DFT results

With PBE+D3(BJ), we obtain for a neutral S interstitial in InS [C2/m] (under +1% of biaxial strain in the (001) plane, 36-atom cell, In-rich) a formation energy of 2.0 eV.

Calculations on Mg₃Cd₃S₃TeSe₂ [#157] with PBE yield a volume of 27 Å³/atom.

Calculations on a neutral Si vacancy in ZnSiO3 [R32] (40-atom cell) with PBEsol+D3 (remark: doubtful: the moment doesn't fit the electron count, so bands are partly filled on this k-mesh) yield a net spin magnetization integrated over the cell of 1.873 μB and a max. atomic spin moment ms of 0.278 μB.

With PBEsol, we obtain for GeHfSiN4 [P21/m] a calculated band gap Eg of 2.1 eV.

Calculations on a two-dimensional structure of ZrSnSe₄ [#10] (layer count 2) with PBEsol yield a workfunction of 5.8 eV.

With LDA, we obtain for a two-dimensional structure of In₁₀AlGaTe₁₂ (remark: doubtful: it includes the strain energy of another functional's geometry) a mixing energy relative to isostructural In₅GaTe₆ and In₅AlTe₆ sheets of -0.055 meV/atom.

With PBE, we obtain for ZrTi₂TaVN₅ [#44] a mean density of states in a window of roughly ±0.4 eV centred on EF of 0.514 states/eV per atom, a DOS spin polarization near EF of 10.79 % and a max. atomic spin moment ms of 1.017 μB.

With PBE, we obtain for Ru [Im-3m] a mean density of states in a window of roughly ±0.4 eV centred on EF of 1.991 states/eV per atom, an elastic stiffness constant C11 of 48.91 GPa, an elastic stiffness constant C12 of 397.5 GPa and an elastic stiffness constant C44 of 172.0 GPa.

Calculations on the (311) facet of fcc Co (13.8 Å thick film) with PBE yield a calculated band gap Eg of 0.0 eV. Experimentally, bulk Co (A1, Fm-3m) has a band gap of 0 eV (metallic, no gap).

Calculations on Lu incorporated on the Th sublattice (Lu_Th) in ThTiB₄ [#65] (1/4 substitution) with r2SCAN yield a unit-cell parameter a of 7.544 Å, a lattice parameter b of 9.656 Å, a c-axis lattice parameter of 3.672 Å, a mean distance between the dopant and its 18 nearest neighbours of 2.872 Å and a relative variation of the volume per atom of -2.454 %.

Calculations on Sc₂GaAlN₄ [#156] with PET-MAD-S 1.6 (machine-learned potential) yield an enthalpy of formation of -1.5 eV per atom.

With r2SCAN, we obtain for the (100) facet of Pd₂GeSi [#31] (5.2 Å thick film) (remark: doubtful: it includes the strain energy of another functional's geometry) a surface formation energy of 1.2 J/m².

Calculations on Ge₂As₂O [#36] with PBE yield a calculated band gap Eg of 0.7 eV.

With PBEsol, we obtain for the (11-20) facet of CdZnS₂ [#160] (3.9 Å thick film) a surface formation energy of 0.3 J/m².

Calculations on S substituting for C in HfZrCN [R3m] (1 in 7) with PBEsol yield a mean density of states in a window of roughly ±0.4 eV centred on EF of 0.248 states/eV per atom.

With PBE+D3(BJ), we obtain for As incorporated on the Se sublattice (As_Se) (next to 3 Mo) in WMo₃S₅Se₃ [#6] (1/6 substitution) a unit-cell parameter a of 5.547 Å, a lattice parameter b of 3.208 Å, a c-axis lattice parameter of 12.16 Å, a mean distance between the dopant and its 3 nearest neighbours of 2.535 Å and a relative variation of the volume per atom of -1.238 %.